LAK with a full core hole on r²SCAN geometries run on a-InGaZnO (In:Ga:Zn = 3:1:1), O atom (of a hydroxyl; neighbours In at 2.14 Å (which has 6 O), In at 2.34 Å (6 O), In at 2.43 Å (5 O); H at 0.969 Å; 0.97 Å from the defect) at interstitial H (charge +1; as a hydroxyl; nearest metals In at 2.5 Å, In at 2.8 Å, In at 2.9 Å, In at 3.1 Å and In at 3.1 Å), 1 eV broadening, energy scale calibrated to ZnO's measured peak (remark: such values missed their lab check; a learned potential made the glass) finished: onset of the O K-edge absorption (where the cross-section reaches 0.25 Mb) = 533.10 eV, centroid of the O K-edge absorption (over 528 to 548 eV) = 539.22 eV, peak energy of the O K-edge absorption (1st of 3 peaks) = 535.1 eV, peak energy of the O K-edge absorption (2nd of 3 peaks) = 541.0 eV, peak energy of the O K-edge absorption (3rd of 3 peaks) = 547.5 eV
LAK with a full core hole on r²SCAN geometries run on amorphous In-Zn mixed oxide with a molar In-to-Zn ratio of 1:3, O atom (neighbours Zn at 1.91 Å (which has 4 O), Zn at 1.93 Å (4 O), Zn at 2.00 Å (4 O), In at 2.11 Å (6 O)), defect-free, quenched sample 3, 1 eV broadening, energy scale calibrated to ZnO's measured peak (remark: such values missed their lab check; a learned potential made the glass) finished: onset of the O K-edge absorption (where the cross-section reaches 0.25 Mb) = 532.24 eV, centroid of the O K-edge absorption (over 528 to 548 eV) = 538.41 eV, peak energy of the O K-edge absorption (1st of 2 peaks) = 534.5 eV, peak energy of the O K-edge absorption (2nd of 2 peaks) = 537.3 eV
r²SCAN with half a core hole run on amorphous InGaZnO4 quenched at 3 K/ps, O atom (neighbours Ga at 1.94 Å (which has 5 O), Zn at 2.01 Å (4 O), In at 2.06 Å (4 O); 2.79 Å from the defect) at an O vacancy (charge 0; the missing O was bonded to 1 Ga and 2 Zn; nearest metals Ga at 1.4 Å, Zn at 1.8 Å, Zn at 1.9 Å, Ga at 2.9 Å and Ga at 3.0 Å), 1 eV broadening, energy scale calibrated to ZnO's measured peak (remark: such values missed their lab check; a learned potential made the glass) finished: onset of the O K-edge absorption (where the cross-section reaches 0.25 Mb) = 530.79 eV, centroid of the O K-edge absorption (over 528 to 548 eV) = 538.74 eV, peak energy of the O K-edge absorption (1st of 2 peaks) = 534.8 eV, peak energy of the O K-edge absorption (2nd of 2 peaks) = 539.9 eV
r²SCAN with a full core hole run on amorphous In-Ga-Zn oxide (In:Ga:Zn = 1:2:1), O atom (neighbours Ga at 1.82 Å (which has 4 O), Zn at 2.01 Å (5 O), In at 2.10 Å (6 O)), defect-free, quenched sample 3, 1 eV broadening, energy scale calibrated to ZnO's measured peak (remark: such values missed their lab check; a learned potential made the glass) finished: onset of the O K-edge absorption (where the cross-section reaches 0.25 Mb) = 531.95 eV, centroid of the O K-edge absorption (over 528 to 548 eV) = 538.60 eV, peak energy of the O K-edge absorption (1st of 3 peaks) = 533.4 eV, peak energy of the O K-edge absorption (2nd of 3 peaks) = 536.1 eV, peak energy of the O K-edge absorption (3rd of 3 peaks) = 538.2 eV
LAK with a full core hole on r²SCAN geometries run on amorphous In-Ga-Zn oxide (In:Ga:Zn = 2:1:2), O atom (of a hydroxyl; neighbours In at 2.12 Å (which has 6 O), Zn at 2.15 Å (5 O), In at 2.34 Å (6 O); H at 1.005 Å; 1.0 Å from the defect) at interstitial H (charge +1; as a hydroxyl; nearest metals In at 2.5 Å, In at 2.7 Å, In at 2.8 Å, Zn at 2.8 Å and In at 2.9 Å), 1 eV broadening, energy scale calibrated to ZnO's measured peak (remark: such values missed their lab check; a learned potential made the glass; includes a lasting rearrangement of the glass) finished: onset of the O K-edge absorption (where the cross-section reaches 0.25 Mb) = 532.91 eV, centroid of the O K-edge absorption (over 528 to 548 eV) = 539.66 eV, peak energy of the O K-edge absorption (1st of 3 peaks) = 534.5 eV, peak energy of the O K-edge absorption (2nd of 3 peaks) = 536.7 eV, peak energy of the O K-edge absorption (3rd of 3 peaks) = 539.5 eV
LAK with a full core hole on r²SCAN geometries run on a-InGaZnO (In:Ga:Zn = 1:3:2), O atom (neighbours Zn at 1.96 Å (which has 4 O), Ga at 1.98 Å (6 O), In at 2.19 Å (5 O), Zn at 2.28 Å (5 O)), defect-free, quenched sample 1, 1 eV broadening, energy scale calibrated to ZnO's measured peak (remark: such values missed their lab check; a learned potential made the glass) finished: onset of the O K-edge absorption (where the cross-section reaches 0.25 Mb) = 531.87 eV, centroid of the O K-edge absorption (over 528 to 548 eV) = 538.45 eV, peak energy of the O K-edge absorption (1st of 4 peaks) = 534.6 eV, peak energy of the O K-edge absorption (2nd of 4 peaks) = 537.8 eV, peak energy of the O K-edge absorption (3rd of 4 peaks) = 540.0 eV, peak energy of the O K-edge absorption (4th of 4 peaks) = 543.7 eV
r²SCAN with a full core hole run on a-InGaZnO (In:Ga:Zn = 4:1:1), O atom (neighbours In at 2.06 Å (which has 5 O), In at 2.07 Å (6 O), In at 2.12 Å (5 O), Zn at 2.48 Å (5 O)), defect-free, quenched sample 4, 1 eV broadening, energy scale calibrated to ZnO's measured peak (remark: such values missed their lab check; a learned potential made the glass) finished: onset of the O K-edge absorption (where the cross-section reaches 0.25 Mb) = 531.41 eV, centroid of the O K-edge absorption (over 528 to 548 eV) = 538.24 eV, peak energy of the O K-edge absorption (1st of 3 peaks) = 532.9 eV, peak energy of the O K-edge absorption (2nd of 3 peaks) = 537.8 eV, peak energy of the O K-edge absorption (3rd of 3 peaks) = 540.2 eV
r²SCAN with half a core hole run on amorphous In-Ga oxide (In:Ga = 3:1), O atom (neighbours Ga at 1.88 Å (which has 4 O), Ga at 1.91 Å (4 O), In at 2.19 Å (5 O), In at 2.55 Å (6 O); 2.25 Å from the defect) at an O vacancy (charge +2; the missing O was bonded to 4 In and 1 Ga; nearest metals Ga at 2.2 Å, In at 2.2 Å, In at 2.4 Å, In at 2.5 Å and In at 2.6 Å), 1 eV broadening, energy scale calibrated to ZnO's measured peak (remark: such values missed their lab check; a learned potential made the glass; includes a lasting rearrangement of the glass) finished: onset of the O K-edge absorption (where the cross-section reaches 0.25 Mb) = 532.28 eV, centroid of the O K-edge absorption (over 528 to 548 eV) = 538.79 eV, peak energy of the O K-edge absorption (1st of 2 peaks) = 535.8 eV, peak energy of the O K-edge absorption (2nd of 2 peaks) = 539.8 eV
r²SCAN with a full core hole run on Ga2O3 in the amorphous state, O atom (neighbours Ga at 1.78 Å (which has 5 O), Ga at 1.78 Å (4 O)), defect-free, quenched sample 2, 1 eV broadening, energy scale calibrated to ZnO's measured peak (remark: such values missed their lab check; a learned potential made the glass) finished: onset of the O K-edge absorption (where the cross-section reaches 0.25 Mb) = 531.76 eV, centroid of the O K-edge absorption (over 528 to 548 eV) = 538.74 eV, peak energy of the O K-edge absorption (1st of 3 peaks) = 533.5 eV, peak energy of the O K-edge absorption (2nd of 3 peaks) = 537.5 eV, peak energy of the O K-edge absorption (3rd of 3 peaks) = 546.3 eV
r²SCAN with half a core hole run on amorphous In-Ga-Zn oxide (In:Ga:Zn = 1:3:6), O atom (of a hydroxyl; neighbours Ga at 1.85 Å (which has 5 O), Ga at 2.04 Å (5 O); H at 0.982 Å; 0.98 Å from the defect) at interstitial H (charge +1; as a hydroxyl; nearest metals Zn at 2.4 Å, Ga at 2.4 Å, Ga at 2.5 Å, Ga at 2.5 Å and Zn at 2.6 Å), 1 eV broadening, energy scale calibrated to ZnO's measured peak (remark: such values missed their lab check; a learned potential made the glass; includes a lasting rearrangement of the glass) finished: onset of the O K-edge absorption (where the cross-section reaches 0.25 Mb) = 534.50 eV, centroid of the O K-edge absorption (over 528 to 548 eV) = 540.56 eV, peak energy of the O K-edge absorption (1st of 2 peaks) = 536.7 eV, peak energy of the O K-edge absorption (2nd of 2 peaks) = 539.9 eV
r²SCAN with a full core hole run on amorphous In-Ga mixed oxide with a molar In-to-Ga ratio of 1:1, O atom (neighbours Ga at 1.88 Å (which has 5 O), Ga at 2.05 Å (5 O), In at 2.10 Å (5 O), In at 2.37 Å (6 O)), defect-free, quenched sample 3, 1 eV broadening, energy scale calibrated to ZnO's measured peak (remark: such values missed their lab check; a learned potential made the glass) finished: onset of the O K-edge absorption (where the cross-section reaches 0.25 Mb) = 532.23 eV, centroid of the O K-edge absorption (over 528 to 548 eV) = 538.93 eV, peak energy of the O K-edge absorption (1st of 4 peaks) = 534.8 eV, peak energy of the O K-edge absorption (2nd of 4 peaks) = 536.6 eV, peak energy of the O K-edge absorption (3rd of 4 peaks) = 539.8 eV, peak energy of the O K-edge absorption (4th of 4 peaks) = 546.8 eV
r²SCAN with half a core hole run on a-InGaZnO (In:Ga:Zn = 3:1:2), O atom (neighbours Ga at 1.86 Å (which has 5 O), Zn at 1.94 Å (4 O), Ga at 2.00 Å (5 O), Zn at 2.08 Å (4 O)), defect-free, quenched sample 2, 1 eV broadening, energy scale calibrated to ZnO's measured peak (remark: such values missed their lab check; a learned potential made the glass) finished: onset of the O K-edge absorption (where the cross-section reaches 0.25 Mb) = 533.14 eV, centroid of the O K-edge absorption (over 528 to 548 eV) = 539.39 eV, peak energy of the O K-edge absorption (1st of 3 peaks) = 535.0 eV, peak energy of the O K-edge absorption (2nd of 3 peaks) = 539.8 eV, peak energy of the O K-edge absorption (3rd of 3 peaks) = 545.8 eV
r²SCAN with half a core hole run on a-InGaZnO (In:Ga:Zn = 5:1:6), O atom (neighbours Ga at 1.92 Å (which has 4 O), Zn at 2.16 Å (4 O), In at 2.20 Å (5 O), In at 2.25 Å (5 O)), defect-free, quenched sample 2, 1 eV broadening, energy scale calibrated to ZnO's measured peak (remark: such values missed their lab check; a learned potential made the glass) finished: onset of the O K-edge absorption (where the cross-section reaches 0.25 Mb) = 532.13 eV, centroid of the O K-edge absorption (over 528 to 548 eV) = 538.11 eV, peak energy of the O K-edge absorption (1st of 2 peaks) = 534.3 eV, peak energy of the O K-edge absorption (2nd of 2 peaks) = 537.5 eV
r²SCAN with a full core hole run on a-InGaZnO (In:Ga:Zn = 4:2:3), O atom (neighbours Zn at 2.06 Å (which has 4 O), In at 2.14 Å (6 O), In at 2.15 Å (6 O), In at 2.20 Å (5 O)), defect-free, quenched sample 1, 1 eV broadening, energy scale calibrated to ZnO's measured peak (remark: such values missed their lab check; a learned potential made the glass) finished: onset of the O K-edge absorption (where the cross-section reaches 0.25 Mb) = 531.67 eV, centroid of the O K-edge absorption (over 528 to 548 eV) = 538.49 eV, peak energy of the O K-edge absorption (1st of 4 peaks) = 533.3 eV, peak energy of the O K-edge absorption (2nd of 4 peaks) = 536.1 eV, peak energy of the O K-edge absorption (3rd of 4 peaks) = 538.3 eV, peak energy of the O K-edge absorption (4th of 4 peaks) = 544.4 eV